First-principles data

Compound  Space group  System  Method  Remark  Result
tetragonal RhPt₄  No. 87  -  SevenNet-l3i5 (machine-learned potential)  -  E_form -0.02 eV/atom
tetragonal CaMgLa₂  No. 123  zirconium on the calcium site, substituted fraction x = 1/8  AM05  -  electronic density of states near the Fermi level (within about 0.4 eV) 1.289 states/eV per atom
AgPbAsS3  P21/c  Cl substituting for S (3-fold site), 1 in 12  DFT-HSE06  doubtful: it includes the strain energy of another functional's geometry  substitution energy -0.10 eV
hexagonal LaAg₃Zn₂  No. 194  (101̄0) face, 11.8-Å-thick slab  optPBE-vdW  -  electronic density of states near the Fermi level (within about 0.2 eV) 0.497 states/eV per atom
orthorhombic Cs₃RbGe₂Cl₆Br₂  No. 38  -  DFT-HSE06  -  calculated bandgap energy 2.39 eV
triclinic TiHf₂NbTe₈  No. 1  bromine on the tellurium site (site 8 of 8), substituted fraction x = 1/16  DFT (LDA)  doubtful: it includes the strain energy of another functional's geometry  substitution energy -0.86 eV
orthorhombic CaFe₂Al₃  No. 63  -  DFT-PBEsol  -  electronic density of states near the Fermi level (within about 0.4 eV) 0.656 states/eV per atom; spin polarization P close to the Fermi level -17.80 %; maximum site-projected spin moment 1.347 μB
monoclinic YSc₂Al₂N₅  No. 12  -  DFT-PBEsol  -  hole effective mass m_h* harmonically averaged over directions 0.459 m0
tetragonal TaMoN  No. 129  (101) face, 11.4-Å-thick slab  PET-MAD-S 1.6 (machine-learned potential)  -  surface energy 3.37 J m⁻²
trigonal chromium selenide bromide  No. 156  neutral vacant chromium site, 27-site supercell  DFT-r2SCAN  doubtful  total spin magnetic moment of the cell 21 μB; maximum site-projected spin moment 3.188 μB
monoclinic VTeSe₄  No. 12  -  HSEsol  -  total magnetic moment per atom 0.17 μB/atom
monoclinic Ca₂MnBr₆  No. 12  free-standing 2D crystal, 2-layer stack  SCAN  -  total magnetic moment per atom 0.56 μB/atom